O vacancy with 2 La occupying the place of 2 neighboring Hf in the interfacial region of amorphous HfO2 on amorphous In2O3, 1.0 Å into the amorphous HfO2 from interface 1
functional: HSE06
remark: one site in one model; a lower structure may be missing; a hybrid's energy for a metal is a doubtful reference; not checked against measurements
passivation reaction energy (negative if exothermic) exchanging atoms with double hcp La and hcp Hf (Fermi level at mid-gap of amorphous In2O3): 5.45 eV